First-principles data

With HSE06-D3(BJ)//r2SCAN+rVV10, we obtain for the etch step (*O)SiF3 + CH3F(g) → *OCH3 + SiF4(g) (CH3F breaking the last Si-O back bond; once the site has reacted with 2 HF) on a-SiO2 (4.1 OH/nm²) (reacting Si initially has nearest neighbors F at 1.56, 1.57 and 1.57 Å and O at 1.60 Å and loses its bond to the one at 1.60 Å, 1.45 nm² cell) (remark: not checked against measurements; a better way to the gas may need less; one patch of a glass that a learned potential made; one site of one small amorphous model; the surface is metastable, as it has a lower form) a desorption energy of the gaseous product of 0.30 eV.
Calculations on the etch step (*Si)SiH3 + *Si-H → *Si-*Si + SiH4(g), where the two that stay were already bonded before the step (SiH4 leaving, with a neighbour's H; once the site has reacted with 2 H2) on Si(100)-(2×1), with one H on each dimer atom (1.18 nm² cell) with r2SCAN+rVV10 (remark: this method missed its lab check on desorption; a better way to the gas may need less) yield a desorption energy of the gaseous product of 0.07 eV.
With ωB97M-V//r2SCAN+rVV10, we obtain for the etch step *NH2 + *NH → *N + NH3(g) (NH3 forming from NH2 and a neighbouring NH; once the site has reacted with 3 HCl) on bare (0001) surface of β-Si3N4 (1.50 nm^2 surface supercell) (remark: not checked against measurements; the surface is metastable, as it has a lower form) a desorption energy of the gaseous product of 2.13 eV.
Calculations on the reaction O-H* + WF6 → O-WF5* + HF (first ligand exchange) on hydroxylated monoclinic HfO2(001), with 7.6 bridging OH per nm² (slab area 1.06 nm² per cell) with RPBE//r2SCAN+rVV10 (remark: not checked against measurements; includes a rearrangement after desorption; other bonds change too) yield a desorption energy of the gaseous product of -1.10 eV.
With rev-vdW-DF2//r2SCAN+rVV10, we obtain for the etch step *NbF2 + *F → NbF3(g) (the Nb is an adatom, and takes F from the terrace) on Nb(110) with a terrace F coverage of 7.3 nm⁻² (1.23 nm^2 surface supercell) (remark: not checked against measurements; a structure isn't fully relaxed; the open-shell product is less sure) a desorption energy of the gaseous product (from its lowest adsorbed form found) of 3.34 eV.
Calculations on the reaction H* + H* → H2(g) (recombinative desorption; both atoms leave one Ge atom) with both atoms from the first of two neighbouring top atoms that aren't dimerised (GeH-H and GeH-H) on H-covered Si(001)-2×1, with its top three layers of Ge (periodic surface cell, 2.36 nm²) with ωB97M-V//r2SCAN+rVV10 with a CCSD(T) cluster correction (remark: not checked against measurements; includes a rearrangement after desorption) yield a desorption energy of the gaseous product of -0.20 eV.
With r2SCAN+rVV10, we obtain for the etch step *MoCl + *Cl → MoCl2(g) (the Mo is an adatom, and takes Cl from the terrace) on Mo(110) with 0.9 Cl per nm² on its terrace (1.12 nm² cell) (remark: not checked against measurements; the open-shell product is less sure) a desorption energy of the gaseous product (from its lowest adsorbed form found) of 5.68 eV.
With r2SCAN+rVV10, we obtain for the etch step *RuO2 + *F → RuO2F(g) (the Ru is an adatom, and takes F from the terrace) on Ru(0001) with a terrace F coverage of 4.0 nm⁻² (1.01 nm^2 surface supercell) (remark: not checked against measurements; a structure isn't fully relaxed; the open-shell product is less sure) a desorption energy of the gaseous product of 4.33 eV.
Calculations on the etch step *AsH2 + *AsH → *As + AsH3(g) (AsH3 forming from AsH2 and a neighbouring AsH; once the site has reacted with 3 HF) on clean In0.5Ga0.5As(110) slab (1.46 nm^2 surface supercell) with HSE06-D3(BJ)//r2SCAN+rVV10 (remark: not checked against measurements; a better way to the gas may need less; the alloy is an ordered stand-in) yield a desorption energy of the gaseous product of 1.07 eV.
Calculations on the reaction O-H* + Ta(NMe2)5 → O-Ta(NMe2)4* + HNMe2 (first ligand exchange) on hydroxylated α-Al2O3 substrate, (0001) face, bridging OH site density 15.3 nm⁻² (periodic surface cell, 1.37 nm²) with r2SCAN+rVV10 (remark: not checked against measurements; includes a rearrangement after desorption; other bonds change too) yield a desorption energy of the gaseous product of -0.48 eV.
Calculations on the reaction SiH4(g) + Cl* → H* + SiH3Cl(g) (exchange with a surface group; the two bonds swap partners) at a surface Si atom on Cl-covered Si(001)-2×1, with one P atom just under the site (2.36 nm² cell) with HSE06-D3(BJ)//r2SCAN+rVV10 (remark: not checked against measurements; includes a rearrangement after desorption; its electronic state is in doubt) yield a desorption energy of the gaseous product of -0.09 eV.
With rev-vdW-DF2//r2SCAN+rVV10, we obtain for the reaction H* + H* → H2(g) (recombinative desorption) at neighbouring atoms of two dimers in one row (Si-H and Sn-H) on otherwise clean Si(001)-2×1 (2.36 nm² cell) (remark: not checked against measurements; a state with two lone dangling bonds may have a lower, spin-polarized form; includes a rearrangement after desorption) a desorption energy of the gaseous product of -0.23 eV.